β-gallia, pair made of a F substitutional on O and a Li substitutional on Ga, charge 0, spin 1/2, on the Ga site with 4 O at a mean 1.84 Å and the O site with 3 Ga at a mean 1.91 Å, about C1 symmetry, nucleus: Ga with 4 O at 1.82 to 1.89 Å, 1.89 Å from the atom with the most spin | r2SCAN on HSE06 geometries (remark: the sign means little, as η is near 1) | nuclear quadrupole coupling constant (NQCC) of gallium-69 -22.1 MHz
the transition state for diffusion of P into the stepped Ir(211) surface, 1.4 P atoms/nm², between its most stable site up to 2.15 Å deep and that 2.15 to 4.3 Å deep | rev-vdW-DF2 (remark: the saddle leads to a state with a displaced host atom) | height of P relative to the top atomic plane of the clean surface -3.51 Å | nearest-neighbor P–Ir distance 2.17 Å | Bader charge of the phosphorus atom 0.60 e
reaction Ru(C2H5)Cp(CO)2* → Ru(cyclo[CCHCHCHCH])(C2H5)(CO)2* + H* on Ru(10-15) precovered with 11.8 H per nm², 1.69 nm² cell | optB88-vdW//rev-vdW-DF2 (remark: the same calculation in rev-vdW-DF2 missed its lab check on clean surfaces' barriers; only an estimate, as no saddle converged) | forward barrier Ea,fwd, referenced to the adsorbed reactant 0.66 eV | apparent activation energy relative to the gas-phase reactant -1.23 eV
cubic aluminum monophosphide, Ir substitutional on Al, with the pure elements as reservoirs | rev-vdW-DF2 with HSE06 band edges (remark: not checked against measurements) | defect formation energy with EF halfway between the VBM and CBM 2.75 eV | defect charge state q (EF at midgap) 0.00 e
θ-aluminium oxide, N substitutional on O, on the O site with 3 Al neighbours at a mean 1.83 Å, net spin 1 μB at charge +2 and 0 μB at charge +1, in a metastable form at charge +1 | DD-r2SCAN | charge-state transition level (2+/+) referenced to the VBM 2.91 eV | charge-state transition level (2+/+) under the CBM 5.74 eV
bare a-InGaZnO4, one impact of a neutral 25 eV Ar atom, incident along the normal, on a line that passes 0.86 Å from O 2.0 Å below the top and 1.02 Å from Zn 2.0 Å below the top, slab at 0 K, depths below the host's highest atom, negative above it | r2SCAN molecular dynamics (remark: one trajectory, not a mean; a learned potential made the glass) | net potential-energy increase ΔEp after 1.2 fs -0.04 eV | net potential-energy increase ΔEp after 7.1 fs -0.06 eV | net potential-energy increase ΔEp after 13 fs 0.21 eV | net potential-energy increase ΔEp after 19 fs 2.70 eV | net potential-energy increase ΔEp after 27.9 fs 14.25 eV | net potential-energy increase ΔEp after 50.4 fs 7.80 eV
amorphous 2:1:1 indium-gallium-zinc oxide, O atom (neighbours Ga at 1.80 Å (which has 4 O), In at 2.09 Å (6 O), In at 2.19 Å (5 O)), defect-free, quenched sample 7, 1 eV broadening, energy scale calibrated to ZnO's measured peak | r2SCAN with half a core hole (remark: such values missed their lab check; a learned potential made the glass) | E_onset (O K-edge, σ = 0.25 Mb) 532.07 eV | centroid energy of the O K-edge absorption spectrum between 528 and 548 eV 538.82 eV | E_peak (O K-edge XAS, peak 1 of 3) 534.3 eV | position of the 2nd of 3 oxygen K-edge absorption peaks 536.8 eV | E_peak (O K-edge absorption, peak 3 of 3) 540.2 eV
reaction Hf(N(CH3)2)4(NH2)* → Hf(N(CH3)2)3(NH2)* + N(CH3)2* on Hf/N-terminated HfN(100) | harmonic transition-state theory on r2SCAN+rVV10//rev-vdW-DF2 (remark: the same calculation in rev-vdW-DF2 missed its lab check on barriers) | log10 kf(200 °C) in s⁻¹ 6.2 | log10 kf(300 °C) in s⁻¹ 7.5 | log10 kf(400 °C) in s⁻¹ 8.3 | base-10 logarithm of the per-site reverse rate constant in s⁻¹ at 300 °C and unit coverages 1.2
heavily doped SiGe (F-43m) with 1.56% substitution of Ge by Mn ([Mn] = 3.7×10²⁰ cm⁻³), ordered alloy, periodic array of neutral dopants, at the undoped r2SCAN lattice, no spin-orbit coupling | TASK on r2SCAN geometries (remark: not checked against measurements; its carriers are neither clearly free nor bound; the valence band edge is ill-defined) | calculated mean energy of the majority-spin in-gap impurity band above the valence band maximum 0.28 eV | calculated onset of the in-gap majority-spin impurity band (VBM set to zero) 0.04 eV | calculated majority-spin in-gap impurity band maximum above the valence band edge 0.49 eV | majority-spin in-gap impurity band (IB) filling factor 5 % | proportion of the impurity-induced majority-spin gap states residing on manganese 21 % | contribution of the atoms neighboring Mn to the majority-spin in-gap impurity band 21 %
tetragonal (P42/nmc) HfO2 with Sr on 6.25% of the cation sites and Mo on 6.25% of the cation sites, stress-free, one quasi-random Hf28Sr2Mo2O64 cell | HSE06 (remark: not checked against measurements; the tetragonal cell is distorted, and is tetragonal only on average) | short lattice constant of the pseudocubic cell 5.106 Å | pseudocubic lattice parameter bpc, with apc ≤ bpc ≤ cpc 5.138 Å | max(apc, bpc, cpc) 5.191 Å
α-cristobalite SiO2(101) with 4.9 single silanols per nm², C atom (in C7H9MgO3; bonded to H, O and 2 C) of the adsorbed product of the step O-Mg(EtCp)* + O3 → O-Mg(EtCpO3)* (earlier: Mg(EtCp)2 binds at O-H and loses EtCp as EtCpH), coverage 0.61 per nm² | r2SCAN ΔSCF on r2SCAN+rVV10 geometries (remark: its lab check passed, but had no case like this; the product may have lower forms) | C 1s binding energy (referenced to the vacuum level of the adsorbate-free surface, calibrated to one measured line) 291.21 eV
IrAl in Pm-3m, interstitial Br, under 1 bar each of HBr and H2, if no compound forms | r2SCAN+rVV10 on rescaled r2SCAN geometries (remark: not checked against measurements; the real crystal is probably full of vacancies, unlike this ideal one; the small cell strains the interstitial, raising its energy) | log₁₀ solubility of Br (Br/host atomic ratio) at 100 °C -161.0 | log₁₀ solubility of Br (Br/host atomic ratio) at 400 °C -91.3 | log₁₀ solubility of Br (Br/host atomic ratio) at 800 °C -58.9